Simulation summary

We ran r2SCAN on Mn9Fe (space group C2/m, no. 12) and found that its cell volume per atom is 14.1 Å^3/atom.
We ran r2SCAN on W7Ge3 (space group P4/nmm, no. 129) and found that its cell volume per atom is 15.5 Å^3/atom.
We ran r2SCAN on BiRuO4 (space group Fdd2, no. 43) and found that its cell volume per atom is 12.8 Å^3/atom.
When Al3NTe3 (space group Cm, no. 8) is calculated with r²SCAN+rVV10, the cell volume per atom is 26.4 Å^3/atom.
We ran r2SCAN on IrMoO6 (space group P21/c, no. 14) and found that its cell volume per atom is 12.7 Å^3/atom.
We ran r2SCAN on CaRu2O5 (space group Immm) and found that its cell volume per atom is 10.5 Å^3/atom.
When MgBe2H6 (space group P21, no. 4) is calculated with r²SCANh, the cell volume per atom is 8.5 Å^3/atom.
We ran r2SCAN on Rh3B7O13Br (space group F-43c, no. 219) and found that its cell volume per atom is 9.3 Å^3/atom.
We ran r²SCAN+rVV10 on Ti2Ni3Bi3 (space group Fddd, no. 70) and found that its cell volume per atom is 19.3 Å^3/atom.
We ran r²SCAN+U on Mn2WO5 (space group C2/m, no. 12) and found that its cell volume per atom is 12.9 Å^3/atom.
When Pt2CoGa (space group I4/mmm) is calculated with r2SCAN, the cell volume per atom is 13.9 Å^3/atom.
We ran r2SCAN on BaMg2Te3 (space group C2/m, no. 12) and found that its cell volume per atom is 32.2 Å^3/atom.